HSE06 run on monoclinic HfO2 (P21/c), La on Hf's site next to interstitial H, net spin 1 μB at charge -1 and 0 μB at charge -2, in a metastable form at charge -1 (remark: one charge is never the lowest (negative U); the host also self-traps holes; such barriers missed their lab check, and real ones can be far lower) finished: classical activation energy for hole capture at charge -2, from the CC diagram = 0.33 eV, Marcus activation energy for hole capture by the defect in charge state -2 = 0.07 eV